First-principles data

* YZrSbO6 [P-31c]: DFT (PBEsol) ΔH$_{f}$ -2.74 eV per atom
* CoTi$_{2}$Cu$_{2}$ [P$\bar{3}$m1]: r2SCAN meta-GGA DOS within ~0.2 eV of E$_{F}$ 0.904 states/eV per atom, spin polarization near E$_{F}$ -2.56 %, maximum site-projected spin moment 1.395 μ_B